First-principles data

NaCaDyF₆ (No. 143) | r2SCAN | electron density-of-states effective mass: 0.58 m_0 | Nc at 300 K: 1.1e+19 per cm³ | spacing of the two lowest CBs: 0.75 eV | effective mass (holes): 8.6 m_0 | hole DOS mass mdh: 26 m_0 | effective density of states at the valence band edge at 300 K: 3.3e+21 per cm³
Ca₅PdAg₄ (No. 123) | r2SCAN | distance between the nearest calcium and palladium atoms: 3.07 Å | distance between the nearest calcium and silver atoms: 3.17 Å
Fr₂NaIrF₆ (No. 225) | r2SCAN | r2SCAN-calculated gap in the absence of spin-orbit effects: 2.81 eV
Pd₆Sn₂Te (No. 189) | r2SCAN | plasma frequency ωp: 4.83 eV | RMS Fermi velocity: 6.84 ×10⁵ m/s | product of resistivity and mean free path: 15.8 ×10⁻¹⁶ Ω m² | minimum plasma frequency: 4.53 eV | maximum Drude plasma frequency: 4.97 eV | ρ × λ (best axis): 15.3 ×10⁻¹⁶ Ω m²
Cu₂GeTe₄ (No. 121) | r2SCAN+rVV10 | ρλ figure of merit along the worst transport axis: 21.6 ×10⁻¹⁶ Ω m²
NiPd₃Cu₁₂ (No. 123) | r2SCAN | reflectivity (450 nm): 57 % | reflectivity (550 nm): 62 % | reflectivity (633 nm): 66 % | reflectivity (650 nm): 66 %
Cs₃Cd₂Cl₇ (No. 139) | r2SCAN+rVV10 | electron density-of-states effective mass: 0.54 m_0 | Nc at 300 K: 1e+19 per cm³ | spacing of the two lowest CBs: 1.13 eV | effective mass (holes): 1.9 m_0 | hole DOS mass mdh: 7.4 m_0 | effective density of states at the valence band edge at 300 K: 5e+20 per cm³
La₂YbSe₄ (No. 122) | r2SCAN+rVV10 | theoretical minimum direct band gap with spin-orbit coupling: 0.12 eV
Hf₂ZrSe (No. 63) | r2SCAN | n(Hf 5d) per atom summed over filled states: 3.2 | occupied Hf 5d band center relative to the Fermi level: -2.08 eV | n(Zr 4d) per atom summed over filled states: 3.1 | occupied Zr 4d band center relative to the Fermi level: -1.87 eV | n(Se 4p) per atom summed over filled states: 4.3 | occupied Se 4p band center relative to the Fermi level: -6.12 eV
BaAgRhCl₆ (No. 149) | HSE06 | theoretical electronic band gap: 2.9 eV
Ba₄TiIr₂O₁₀ (No. 36) | r2SCAN | n(O 2p) per atom summed over filled states: 5.0 | DOS-weighted average of E − E_VBM over occupied O 2p states: -3.58 eV
MgAg₂Bi (No. 123) | r2SCAN | plasma frequency ωp: 5.30 eV | RMS Fermi velocity: 10.7 ×10⁵ m/s | product of resistivity and mean free path: 19.4 ×10⁻¹⁶ Ω m² | minimum plasma frequency: 4.06 eV | maximum Drude plasma frequency: 5.82 eV | ρ × λ (best axis): 16.5 ×10⁻¹⁶ Ω m²
Sc₂Zn₁₅In₂ (No. 166) | r2SCAN | average Bader volume of Sc: 13.0 Å³ | average Bader volume of Zn: 15.6 Å³ | average Bader volume of In: 21.0 Å³
Co₃GaC (No. 221) | r2SCAN | distance between the nearest cobalt and carbon atoms: 1.86 Å | distance between the nearest cobalt and gallium atoms: 2.64 Å
CoGaTeO6 (P42nm) | r2SCAN+U shifted to the HSE06 gap | refractive index in the long-wavelength limit: 2.13 | electronic contribution to the dielectric constant: 4.56 | refractive index at a wavelength of 589 nm: 2.20 | optical birefringence (λ → ∞): 0.149 | birefringence at 589 nm: 0.159 | Abbe no.: 23
C₈H₂N₁₀O₉ (No. 43) | r2SCAN+rVV10 | electron effective mass along [001]: 3.7 m_0 | effective electron mass in the a direction: 4.2 m_0